First-principles data

silver palladium fluoride Ag5PdF8 (I-4, No. 82) by r²SCAN shifted to the HSE06 gap -> direct absorption edge (α = 10 μm⁻¹) 1.22 eV, α at 589 nm (direct transitions only) 40 per μm, maximum theoretical PV efficiency for a 0.5-micrometer-thick absorber (direct absorption only) 26.8 %
B2 rubidium bromide by r²SCAN+rVV10 shifted to the HSE06 gap -> direct absorption edge (α = 10 μm⁻¹) 6.49 eV, α at 589 nm (direct transitions only) 0.00 per μm, maximum theoretical PV efficiency for a 0.5-micrometer-thick absorber (direct absorption only) 0.0 %